First-principles data

The Sn–Si complex (Sn_Si–Si_i) in silicon-I (charge +1, spin 1/2, about Cs symmetry, nucleus: Si with 4 Si at 2.35 to 2.44 Å and 1 Sn at 2.68 Å, 2.43 Å from the atom with the most spin, mean of 2 alike) was studied in HSE (remark: this charge is never the stable one), where its N↑ − N↓ in the atom's Voronoi cell equals 0.041 electrons, its s contribution to the site's PAW-sphere spin magnetisation equals 0.004 electrons, its spin-up minus spin-down p occupation in the atom's PAW sphere equals 0.010 electrons and its d-orbital spin population in the atom's PAW sphere equals 0.002 electrons.